ZrCuRbSe3 in Cmcm, orthorhombic by PBE+D3 → formation enthalpy -1.13 eV atom⁻¹
Co2B in I4/mcm, tetragonal by HSE06+D3 → formation enthalpy -0.07 eV atom⁻¹
spinel ZnGa2O4 in Fd-3m by HSE06 → formation enthalpy -1.87 eV atom⁻¹
RuB2-type OsB2 by PBEsol → formation enthalpy -0.23 eV atom⁻¹